## orthorhombic MgHfPd$_2$ in Cmmm, no. 65
PET-MAD-S 1.6 (machine-learned potential) results
enthalpy of formation: -0.69 eV per atom

## trigonal TaPt$_2$SSe$_5$ in P3m1, no. 156
rVV10 results
enthalpy of formation: -0.47 eV per atom

## TaWMo2C4 in P3m1
revTPSS results
remark: doubtful: it includes the strain energy of another functional's geometry
enthalpy of formation: -0.27 eV per atom

## trigonal Ru$_3$PtNi$_2$ in P3m1, no. 156
PBEsol results
enthalpy of formation: 0.06 eV per atom

## orthorhombic silver aluminium sulfide in Amm2, no. 38
PBEsol results
enthalpy of formation: -0.60 eV per atom

## monoclinic AsAl$_3$N$_3$Sb in Cm, no. 8
r2SCAN results
enthalpy of formation: -0.76 eV per atom

## Cd2Zn3STe4 in R3m
HSE06 results
enthalpy of formation: -0.59 eV per atom

## Nb2CSe2 in R-3m, started as C2/m
LDA results
remark: doubtful: it includes the strain energy of another functional's geometry
enthalpy of formation: -0.85 eV per atom